DFT results

When the (10-13) facet of trigonal digadolinium carbide [P-3m1] is calculated with r2SCAN, the surface energy is 1.07 J/m2. When the (101) facet of orthorhombic AlFeRu2Sc2 [Cmcm] is calculated with r2SCAN, the surface energy is 2.04 J/m2. When the (001) facet of monoclinic SnTe5 [P2/m] is calculated with r2SCAN+rVV10, the surface energy is 0.25 J/m2. We ran r2SCAN on the (01-11) surface of MnCu2P2 [P-3m1] and found that its surface energy is 0.60 J/m2. When the (001) surface of Sr2BeSb2 [Ibam] is calculated with r2SCAN+rVV10, the surface energy is 0.64 J/m2. We ran r2SCAN on the (10-11) facet of hexagonal B2Ba3O12Ti3 [P-62m] and found that its surface energy is 0.93 J/m2. We ran r2SCAN on the (112) surface of HfTiO4 [I41/amd] and found that its surface energy is 1.09 J/m2. When the (0001) surface of Zr3Pb2C2 [R-3m] is calculated with r2SCAN, the surface energy is 0.22 J/m2. We ran r2SCAN+rVV10 on the (0001) facet of rhombohedral NaO4Ti5 [R3m] and found that its surface energy is 1.10 J/m2. When the (114) facet of tetragonal BeCdP4Sn2 [I-4] is calculated with r2SCAN (remark: may be polar), the surface energy is 0.83 J/m2. When the (11-2) facet of triclinic Bi12O28ReRhTa2 [P1] is calculated with r2SCAN (remark: may be polar), the surface energy is 0.63 J/m2. We ran r2SCAN on the (110) facet of tetragonal Be3MgO4 [I-42m] and found that its surface energy is 1.39 J/m2. We ran r2SCAN+rVV10 on the (11-23) facet of rhombohedral Hg7MnS8Se8Zn8 [R3m] (remark: may be polar) and found that its surface energy is 0.62 J/m2. When the (10-10) facet of hexagonal CPTa2 [P63/mmc] is calculated with r2SCAN, the surface energy is 1.98 J/m2. We ran r2SCAN+U+rVV10 on the (012) surface of Na2CuCr2O8 [P-1] and found that its surface energy is 0.41 J/m2. We ran r2SCAN on the (20-1) facet of monoclinic NbO4Ta [P21] and found that its surface energy is 1.27 J/m2.